Calculated properties

Within r2SCAN meta-GGA, TcSc₃K₃O₈ [R3̄m, rhombohedral] is found to have a nearest neighbours (Tc–O) of 2.05 Å, a nearest neighbours (Sc–O) of 2.12 Å and a nearest neighbours (K–O) of 2.71 Å.
Hf3SiC2 [P63/mmc] was studied in r2SCAN meta-GGA, where its nearest neighbours (Hf–C) equals 2.25 Å and its nearest neighbours (Hf–Si) equals 2.81 Å.
Rb₄As₂Se₅ [Cm, monoclinic] was studied in r²SCAN+rVV10, where its nearest neighbours (As–Se) equals 2.36 Å and its nearest neighbours (Rb–Se) equals 3.39 Å.
Zn₃MgCa₂Ge₄ [P4̄m2, tetragonal] was studied in r2SCAN meta-GGA, where its nearest neighbours (Zn–Ge) equals 2.41 Å, its nearest neighbours (Mg–Ge) equals 2.64 Å and its nearest neighbours (Ca–Zn) equals 3.25 Å.